## DMAC (AlMe2Cl) on bare RuAl(110), coverage 1.00 per nm², intact
r2SCAN+rVV10 results
remark: at best metastable, as a reacted form is lower in r2SCAN+rVV10
largest C-H bond length change upon adsorption: 0.022 Å